monoclinic Sc3Al3N2O6 [C2/m], neutral N monovacancy, periodic cell with 28 atoms by AM05 (remark: doubtful: the moment doesn't fit the electron count, so bands are partly filled on this k-mesh) => total magnetic moment per cell 0.564 μ_B, maximum atom-resolved spin moment 0.094 μ_B
ilmenite-type MgGeO3 [R-3], Mn substituting for Mg, 1 in 8 by r²SCAN => total magnetic moment per cell 5 μ_B, maximum atom-resolved spin moment 4.275 μ_B
tetragonal iron diindium tetrasulfide [I-42m], neutral interstitial S, periodic cell with 35 atoms by optB88-vdW => total magnetic moment per cell 20 μ_B, maximum atom-resolved spin moment 3.308 μ_B
tetragonal Sc2VIr5B2 [P4/mbm], Mn substitutional on Ir (4-fold site), site fraction 1/20 by r²SCAN+rVV10 (remark: doubtful) => total magnetic moment per cell 5.636 μ_B
Mg2C3 [Pnnm], Ta substituting for Mg, 1 in 16 by r²SCAN => total magnetic moment per cell 0.926 μ_B, maximum atom-resolved spin moment 0.232 μ_B
rhombohedral PbTl2OsO6 [R-3], Zr substitutional on Tl, site fraction 1/6 by Hartree-Fock (remark: doubtful) => total magnetic moment per cell 1 μ_B, maximum atom-resolved spin moment 2.667 μ_B
orthorhombic Ca3C3Cl2 [Cmcm], Sc substitutional on Ca (8-fold site), site fraction 1/12 by r²SCAN+D3(BJ)-ATM => total magnetic moment per cell 1 μ_B, maximum atom-resolved spin moment 0.311 μ_B
cubic Rb2CdNiF6 [Fm-3m], Cu substitutional on Ni, site fraction 1/4 by LDA (remark: not the ground state) => total magnetic moment per cell 7 μ_B, maximum atom-resolved spin moment 1.672 μ_B
C40 chromium disilicide [P6222], Cu substitutional on Si, site fraction 1/18 by rev-vdW-DF2 (remark: doubtful: the moment doesn't fit the electron count, so bands are partly filled on this k-mesh) => total magnetic moment per cell 1.98 μ_B, maximum atom-resolved spin moment 0.328 μ_B
RbBeCl3 [C2/m], neutral H interstitial, 30-atom cell by r²SCAN+D3(BJ) => total magnetic moment per cell 1 μ_B, maximum atom-resolved spin moment 0.758 μ_B
monoclinic CuSe2Br [P21/c], Cl substitutional on Se (site 1 of 2), site fraction 1/16 by r²SCAN+D3(BJ)-ATM => total magnetic moment per cell 1 μ_B, maximum atom-resolved spin moment 0.239 μ_B
2H-barium nickel trioxide, Al substitutional on Ni, site fraction 1/6 by r²SCAN => total magnetic moment per cell 1 μ_B, maximum atom-resolved spin moment 0.070 μ_B
Ba2CoReO6 [Fm-3m], Ta substituting for Re, 1 in 4 by BEEF-vdW (remark: not the ground state) => total magnetic moment per cell 9.999 μ_B, maximum atom-resolved spin moment 2.514 μ_B
monoclinic Ru2As3P [Pm], Co substitutional on Ru (next to 5 As and 1 P), site fraction 1/8 by PBEsol (remark: doubtful: the moment doesn't fit the electron count, so bands are partly filled on this k-mesh) => total magnetic moment per cell 0.851 μ_B, maximum atom-resolved spin moment 0.551 μ_B
trigonal In2Al4P3Sb3 [P3m1], Zn substitutional on In (next to 3 P and 1 Sb), site fraction 1/8 by r²SCAN (remark: doubtful: the moment doesn't fit the electron count, so bands are partly filled on this k-mesh) => total magnetic moment per cell 0.556 μ_B, maximum atom-resolved spin moment 0.078 μ_B
vacancy-ordered double perovskite rubidium hexaiodotellurate(IV) [P4/mnc], neutral I-on-Te antisite, periodic cell with 36 atoms by PBEsol => total magnetic moment per cell 1 μ_B, maximum atom-resolved spin moment 0.272 μ_B